Simulation summary

As2NaNiRb in Cmcm | r²SCAN | hole effective mass along [001]: 0.44 m₀ | hole mass along the b-axis: 6.1 m₀ | hole effective mass along a: 13 m₀
Ba2B2O5 in P21/c | r²SCAN | average QTAIM atomic volume of Ba: 25.4 Å³ | average QTAIM atomic volume of B: 1.8 Å³ | average QTAIM atomic volume of O: 17.3 Å³
B2CeO6Sc in R-3 | r2SCAN+U | electron occupation of the 2p subshell per boron atom: 1.0 | barycentre of the filled part of the B 2p band referenced to the valence band edge E_v: -6.53 eV | electron occupation of the 2p subshell per oxygen atom: 4.9 | barycentre of the filled part of the O 2p band referenced to the valence band edge E_v: -4.84 eV
In3La2Zn5 in Ibam | r²SCAN | real part ε_1 of the complex permittivity for 633 nm light: -2.3 | imaginary part of the relative permittivity at 633 nm: 24
LiGaI4 (lithium tetraiodogallate) in P21/c | HSE | calculated smallest valence-to-conduction band separation at the same k-point: 3.49 eV | calculated E_g^SOC: 3.07 eV | calculated SOC-corrected minimum direct gap: 3.18 eV
MnSb2N4H8S4 in C2/c | r2SCAN+rVV10 | Mn-site V_zz: 3.61 ×10²¹ V/m² | EFG asymmetry parameter η at the Mn site: 0.58 | magnitude of C_Q(Mn): 28.8 MHz | highest NQR transition frequency for Mn: 8.17 MHz | Sb-site V_zz: -25.8 ×10²¹ V/m² | EFG asymmetry parameter η at the Sb site: 0.47
Mn3Na4S8Ta in R-3m | r²SCAN | Mn-projected spin moment magnitude from a calculation with spin-orbit coupling: 4.12 μ_B | net spin moment μ_S from a spin-orbit calculation: 4.56 μB per formula unit
K2O12PdTe3 in R-3m | r²SCAN | electron occupation of the 5p subshell per tellurium atom: 1.3 | barycentre of the filled part of the Te 5p band referenced to the valence band edge E_v: -6.21 eV | electron occupation of the 2p subshell per oxygen atom: 5.0 | barycentre of the filled part of the O 2p band referenced to the valence band edge E_v: -2.94 eV